DFT results

When HfSbTi (space group Pnma) is calculated with DFT (r2SCAN), the shear modulus is 60 GPa and the elastic modulus is 155 GPa.
We ran DFT (r2SCAN) on Cu4MnSe4 (space group R-3m) (remark: the magnetic order is undecided) and found that its max. atomic moment is 4.33 Bohr magnetons, its magnetisation μ0M is 0.29 T and its modulus of the electron spin polarization P(EF) is 38 %.
When the (010) facet of Fe5Ir3 (space group Cmmm) is calculated with DFT (r2SCAN), the surface formation energy is 2.5 J/m^2.
When AgSSb (space group Pnma) is calculated with hybrid DFT (HSE06), the computed Eg^dir is 0.86 eV and the computed Eg (with SOC) is 0.70 eV.